{"compound": "amorphous Al2O3 with 7.2 OH per nm²", "system": "C atom (bonded to H, 2 C and Mg; one of 2 alike) of intact adsorbed MgCp2, coverage 0.90 per nm²", "method": "HSE06 ΔSCF on r2SCAN+rVV10 geometries", "remark": "its lab check passed, but had no case like this; one small patch, and a learned potential made the glass; the surface is metastable, as it has a lower form; partly dissociated, with a bond stretched by over 18%; a bond of the surface opens", "carbon 1s ionisation energy referred to the adsorbate-free surface's vacuum level after calibration against a single measured line [eV]": 287.97}
{"compound": "magnesium monoxide (MgO)", "system": "tin incorporated on the magnesium sublattice, in its lowest form at each charge", "method": "r2SCAN", "remark": "not checked against measurements", "triply degenerate eigenvalue of the elastic dipole tensor (q = +2, EF = Ev, > 0 for dilatation of the crystal) [eV]": 9.2}